Computed values

- monoclinic CoIrNi2Si4 in Pm: DFT-PBE mean distance d_avg of the 10 nearest atoms from the Ir site 2.575 Å
- TaAg3 in Pm-3m, +1.5% uniaxial strain along [111]: LAK calculated electronic band gap 0.00 eV
- hexagonal CrN2Ti in P-6m2: DFT-PBE calculated electronic band gap 0.00 eV
- monoclinic S10Ta3V in Pm: PET-MAD-S 1.6 (machine-learned potential) (remark: doubtful: it relaxed to a cell whose proportions differ from the given one's by over 8%) min. optical phonon freq. at Γ (imag. as negative) 24.17 1/cm